| crystal | symmetry | functional | remark | formation energy [eV per atom] |
|---|---|---|---|---|
| monoclinic MoSnS4 | P2/m | rev-vdW-DF2 | - | -0.55 |
| monoclinic Re4Se3Te5 | Pm | LDA | doubtful: it includes the strain energy of another functional's geometry | -0.06 |